When Cu4Si3O10 [I4_1/amd] is calculated with r2SCAN+U, the calculated density is 4.11 g/cm³ and the energy relative to the most stable decomposition products is 58 meV atom⁻¹.
We ran r2SCAN+DMFT at 600 K, paramagnetic on MgSc6VN8 [Fm-3m] (double counting: following, bands: r2scan, kelvin: 600) and found that its DMFT gap in the paramagnetic phase is 0.0 eV, its maximum single-axis long-lived local moment of the paramagnetic phase from DMFT is 0.60 μ_B and its maximum instantaneous local moment along a single axis (DMFT) is 1.67 μ_B.
When MnGaAs2 [I-42d] is calculated with DFT (r2SCAN), the calculated density is 4.93 g/cm³, the energy relative to the most stable decomposition products is 176 meV atom⁻¹, the cohesion energy is 3.23 eV/atom and the N(EF) is 0.21 per eV per atom.
We ran DFT (r2SCAN) on Cr4CoAlB4 [Pmm2] and found that its bulk modulus B is 249 GPa.